| compound | space group | functional | longitudinal speed of sound in a polycrystal [km/s] | transverse speed of sound in a polycrystal [km/s] | elastic Debye temperature [K] |
|---|---|---|---|---|---|
| Zn₂Ge₂P₂SbAs | #1 | DFT-PBEsol | 5.001 | 2.873 | 338.0 |